Calculated properties

[HSE06 (relaxed in HSE06)] O interstitial in amorphous Ga-Zn-O (Ga:Zn = 1:5), mean of the values at the individual sites (remark: a learned potential made the glass; not checked against measurements; it may sooner change its charge at most sites; a lower hop is often missed): lowest single-hop barrier (charge 0, the O-O bond passes to another pair of O) = 1.49 eV
[r2SCAN meta-GGA] oxygen interstitial defect in amorphous In-Ga-Zn oxide of metal composition In:Ga:Zn = 1:1:4, mean of the values at the individual sites (remark: a learned potential made the glass; not checked against measurements; it may sooner change its charge at most sites; a lower hop is often missed): lowest single-hop barrier (charge 0, the O-O bond passes to another pair of O) = 1.00 eV
[DD-PBE0] interstitial H2 molecule in a-InGaZnO of composition In:Ga:Zn = 3:2:1, mean of void-adjacent sites (remark: a learned potential made the glass; not checked against measurements): lowest single-hop barrier (charge 0, H2 moves to another place) = 0.91 eV
[DD-PBE0] V_O defect in amorphous In-Hf-Zn oxide, In/Hf/Zn = 3/1/2, mean of the values at the individual sites (remark: a learned potential made the glass; not checked against measurements): lowest single-hop barrier (charge +2, the vacancy moves) = 0.54 eV